compound & space group & case & functional & remark & result \\
\hline
MoSe$_{2}$ & - & two-dimensional crystal, bilayer, 180° twist, Se on top of Se & HSE06@PBE & - & electron affinity χ 3.54 eV \\
CuCoNiGe$_{2}$ & Pm & m/n superlattice, m = 4, n = 4 & DFT-PBE & doubtful: the result may have an error that comes from the set-up or the analysis & mean Co–neighbor distance (10 nearest neighbors) 2.491 Å; mean Ni–neighbor distance (10 nearest neighbors) 2.506 Å \\